Simulation summary

bare (0001) face of ruthenium, reaction Ta(NMe2)5 → Ta(NMe2)4* + NMe2* (Ta(NMe2)5 = pentakis(dimethylamido)tantalum) at a full inhibitor layer of bis(dimethylamino)dimethylsilane (bound by SiMe2(NMe2)2 → SiC6H17N2* + ½ H2; 1.9 per nm²), 1.57 nm² cell
functional: r2SCAN+rVV10
remark: an unconfirmed saddle; the inhibitors move aside, over an unknown barrier
transition-state Bader charge of the reacting Ru atom: -0.04 e
transition-state Bader charge of the reacting Ta atom: 2.49 e
transition-state Bader charge of the reacting N atom: -1.09 e